Calculated properties

Q: What does LDA (VWN) give for Ga3Al3Ru2Mn4 (space group I4/mmm) (remark: doubtful: it includes the strain energy of another functional's geometry)?
A: The energy of mixing from Mn2RuAl3 and Mn2RuGa3 in the P4/mmm structure is -17.39 meV/atom.

Q: What does PET-OMat-S (machine-learned potential) give for Mn2RuAl2Ga (space group I4mm) (remark: doubtful: the cell and its end members may not have kept one structure)?
A: The energy of mixing from Mn2RuAl3 and Mn2RuGa3 in the P4/mmm structure is -2.856 meV/atom.